Simulation summary

[optB88-vdW//r²SCAN+rVV10] clean W(110), inhibitor layer of pentanenitrile (bound by BuCN → C5H8N* + ½ H2), 1.48 nm² supercell (remark: r2SCAN+rVV10 missed its lab check on layers' densities and losses): reaction energy per added molecule (from 0 to 0.7 per nm²) = -2.81 eV, reaction energy per added molecule (from 0.7 to 1.3 per nm²) = -3.04 eV, reaction energy per added molecule (from 1.3 to 2 per nm²) = -3.06 eV, reaction energy per added molecule (from 2 to 2.7 per nm²) = -2.23 eV, reaction energy per added molecule (from 2.7 to 3.4 per nm²) = -0.20 eV
[rev-vdW-DF2] bare Mo(110), ordered monolayer of the amine C10H6F17N (R-NH2 → RNH2*, R = 1H,1H,2H,2H-perfluorodecyl) (remark: not checked against measurements; a small difference, which magnifies errors): reaction energy per added molecule (on going from 2.38 to 2.86 per nm², negative if favourable) = -1.7 eV, reaction energy per added molecule (on going from 2.86 to 3.58 per nm², negative if favourable) = -1.2 eV
[ωB97M-V//r²SCAN+rVV10] a-SiO2 with a surface OH coverage of 4.1 per nm², inhibitor layer of 1,2,4-triazole (bound by triazole + OH* → C2H2N3* + H2O), 1.45 nm² supercell (remark: r2SCAN+rVV10 missed its lab check on layers' densities and losses; one patch of a glass that a learned potential made; the slab has a lower form; this layer may not form): reaction energy per added molecule (from 0 to 0.7 per nm²) = 0.09 eV, reaction energy per added molecule (from 0.7 to 1.4 per nm²) = 0.59 eV, reaction energy per added molecule (from 1.4 to 2.1 per nm²) = 0.28 eV, reaction energy per added molecule (from 2.1 to 2.8 per nm²) = 0.55 eV
[BEEF-vdW on rev-vdW-DF2 geometries] clean monoclinic ZrO2(-111), ordered monolayer of the thiol C6H6S (R-SH → RS* + H*, R = phenyl, H* on a surface anion) (remark: not checked against measurements; a small difference, which magnifies errors; at one density or more, protons moved, so the layer isn't quite the equation's product): reaction energy per added molecule (on going from 2.25 to 4.51 per nm², negative if favourable) = -0.2 eV
[BEEF-vdW on rev-vdW-DF2 geometries] clean Cu(111), ordered monolayer of the phosphonic acid C10H6F17O3P (R-PO(OH)2 → RPO3H* + ½ H2, R = 1H,1H,2H,2H-perfluorodecyl) (remark: not checked against measurements; a small difference, which magnifies errors): reaction energy per added molecule (on going from 2.60 to 3.04 per nm², negative if favourable) = -3.7 eV, reaction energy per added molecule (on going from 3.04 to 3.64 per nm², negative if favourable) = -2.4 eV
[optB88-vdW on rev-vdW-DF2 geometries] clean monoclinic HfO2(-111), ordered monolayer of the thiol C4H10S (R-SH → RS* + H*, R = butyl, H* on a surface anion) (remark: not checked against measurements; a small difference, which magnifies errors; at one density or more, protons moved, so the layer isn't quite the equation's product): reaction energy per added molecule (on going from 2.29 to 4.58 per nm², negative if favourable) = -1.2 eV
[RPBE//r²SCAN+rVV10] bare Ru(0001), inhibitor layer of acetylacetone (enol) (bound by Hacac → C5H7O2* + ½ H2), 1.57 nm² cell (remark: r2SCAN+rVV10 missed its lab check on layers' densities and losses): reaction energy per added molecule (from 0 to 0.6 per nm²) = 0.12 eV, reaction energy per added molecule (from 0.6 to 1.3 per nm²) = 0.21 eV, reaction energy per added molecule (from 1.3 to 1.9 per nm²) = 0.49 eV, reaction energy per added molecule (from 1.9 to 2.5 per nm²) = 1.06 eV, reaction energy per added molecule (from 2.5 to 3.2 per nm²) = 1.82 eV
[optB88-vdW//r²SCAN+rVV10] a-Al2O3 with a surface OH coverage of 7.2 per nm², inhibitor layer of methanethiol (bound by MeSH + OH* → CH3S* + H2O), 1.11 nm² supercell (remark: r2SCAN+rVV10 missed its lab check on layers' densities and losses; one patch of a glass that a learned potential made; the full layer is unfavourable at 200 °C and 100 Pa; the slab has a lower form): reaction energy per added molecule (from 3.6 to 4.5 per nm²) = 0.29 eV, reaction energy per added molecule (from 4.5 to 5.4 per nm²) = 0.65 eV
[rev-vdW-DF2//r²SCAN+rVV10] clean Pt(111), inhibitor layer of butylphosphonic acid (bound by BuPO3H2 → PC4H10O3* + ½ H2), 1.67 nm² supercell (remark: r2SCAN+rVV10 missed its lab check on layers' densities and losses): reaction energy per added molecule (from 0 to 0.6 per nm²) = -0.79 eV, reaction energy per added molecule (from 0.6 to 1.2 per nm²) = -1.18 eV, reaction energy per added molecule (from 1.2 to 1.8 per nm²) = -1.20 eV, reaction energy per added molecule (from 1.8 to 2.4 per nm²) = -0.68 eV, reaction energy per added molecule (from 2.4 to 3 per nm²) = -0.84 eV, reaction energy per added molecule (from 3 to 3.6 per nm²) = -0.45 eV
[rev-vdW-DF2//r²SCAN+rVV10] pristine (100) surface of TiN, inhibitor layer of trimethoxy(phenyl)silane (bound by SiPh(OMe)3 → SiC8H11O2* + CH3O*), 1.78 nm² supercell (remark: r2SCAN+rVV10 missed its lab check on layers' densities and losses; the full layer's count is a toss-up): reaction energy per added molecule (from 0.6 to 1.1 per nm²) = -1.78 eV, reaction energy per added molecule (from 1.1 to 1.7 per nm²) = -1.32 eV
[rev-vdW-DF2] pristine (111) face of Cu2O, ordered monolayer of the carboxylic acid C13H10O2 (R-COOH → RCOO* + H*, R = biphenyl-4-yl, H* on a surface anion) (remark: not checked against measurements; a non-stoichiometric surface may be more stable; a small difference, which magnifies errors; at one density or more, not every molecule is bonded to the surface; at one density or more, protons moved, so the layer isn't quite the equation's product; at one density or more, includes a rearrangement of the surface): reaction energy per added molecule (on going from 3.23 to 4.84 per nm², negative if favourable) = -1.5 eV
[ωB97M-V//r²SCAN+rVV10] model native oxide of W: a-WO3, 4.1 OH nm⁻², inhibitor layer of trimethoxy(propyl)silane (bound by Si(nPr)(OMe)3 + H* → SiC5H13O2* + CH4O), 1.46 nm² supercell (remark: r2SCAN+rVV10 missed its lab check on layers' densities and losses; one patch of a glass that a learned potential made): reaction energy per added molecule (from 0 to 0.7 per nm²) = -0.99 eV, reaction energy per added molecule (from 0.7 to 1.4 per nm²) = -0.71 eV, reaction energy per added molecule (from 1.4 to 2 per nm²) = -0.81 eV, reaction energy per added molecule (from 2 to 2.7 per nm²) = 0.14 eV